TiTcGe (titanium technetium germanide) (P$\bar{6}$2m) / BEEF-vdW / theoretical density: 7.95 g cm⁻³ / total DOS at the Fermi energy: 0.31 per eV per atom
La-Al compound LaAl (Cmcm) / DFT-PBE / theoretical density: 4.67 g cm⁻³ / cohesive energy E$_c$: 4.18 eV/atom / total DOS at the Fermi energy: 1.01 per eV per atom
La2BiI2 (P-3m1) / rev-vdW-DF2 / theoretical density: 6.18 g cm⁻³ / energy relative to the most stable decomposition products: -7 meV/atom / total DOS at the Fermi energy: 0.44 per eV per atom
Yb-Pd-Cd compound Yb$_2$Pd$_2$Cd (P4/mbm) / DFT (r2SCAN) / theoretical density: 10.28 g cm⁻³ / energy relative to the most stable decomposition products: 5 meV/atom / cohesive energy E$_c$: 3.41 eV/atom / total DOS at the Fermi energy: 0.98 per eV per atom
Sm-Pd-Tl compound SmPdTl (P$\bar{6}$2m) / DFT (r2SCAN) / theoretical density: 11.13 g cm⁻³ / energy relative to the most stable decomposition products: -36 meV/atom / total DOS at the Fermi energy: 0.72 per eV per atom
Ba$_2$AlGe (barium aluminum germanide) (Pmmn) / r2SCAN+rVV10 / theoretical density: 4.49 g cm⁻³ / cohesive energy E$_c$: 3.58 eV/atom / total DOS at the Fermi energy: 0.331 per eV per atom
ScRh$_3$V$_4$O$_{16}$ (scandium rhodium vanadium oxide) (C2/m) / DFT (r2SCAN) / theoretical density: 4.62 g cm⁻³ / cohesive energy E$_c$: 5.69 eV/atom
H-LaBO3 (P21/m) / r2SCAN+rVV10 / theoretical density: 5.18 g cm⁻³ / energy relative to the most stable decomposition products: 21 meV/atom / cohesive energy E$_c$: 7.18 eV/atom [experiment: density = 5.12 g/cm³ (high-temperature monoclinic, X-ray density)]
NaLi$_3$H$_4$ (sodium lithium hydride) (Pm$\bar{3}$m) / DFT (r2SCAN) / theoretical density: 1.02 g cm⁻³ / energy relative to the most stable decomposition products: 55 meV/atom / cohesive energy E$_c$: 2.26 eV/atom
RbInMo2O8 (P-3m1) / DFT (r2SCAN) / theoretical density: 3.83 g cm⁻³ / energy relative to the most stable decomposition products: 7 meV/atom / cohesive energy E$_c$: 5.23 eV/atom
Hg$_4$SiO$_4$ (I4$_1$/a) / r2SCAN+rVV10 / theoretical density: 8.60 g cm⁻³ / energy relative to the most stable decomposition products: 104 meV/atom / cohesive energy E$_c$: 3.27 eV/atom
Ba$_2$CaB$_6$O$_{12}$ (R$\bar{3}$) / r2SCAN+rVV10 / theoretical density: 3.72 g cm⁻³ / energy relative to the most stable decomposition products: 8 meV/atom / cohesive energy E$_c$: 6.70 eV/atom